First-principles data

When the surface reaction Al(C2H5)Cl_ads → AlCl_ads + C2H5_ads on Al3Ti(110), Al termination is calculated with optB88-vdW//rev-vdW-DF2 (remark: this method puts whole depositions too far uphill), the ΔrE for separately adsorbed species is 0.45 eV.
When NH2NH* → NH2N* + H* on Ir(211) is calculated with r2SCAN+rVV10//rev-vdW-DF2 (remark: not checked against measurements), the ΔrE for separately adsorbed species is -0.37 eV.
When the reaction Ti(N(CH3)2)(Cp)* → Ti(Cp)* + N(CH3)2* on Si-terminated C49-TiSi2(021) (axes a < c < b) is calculated with RPBE//rev-vdW-DF2 (remark: this method puts whole depositions too far uphill), the ΔrE for separately adsorbed species is -0.98 eV.
We ran optB88-vdW//rev-vdW-DF2 on the reaction HF* → F* + H* on Ru(0001) (remark: not checked against measurements) and found that its ΔrE for separately adsorbed species is -0.78 eV.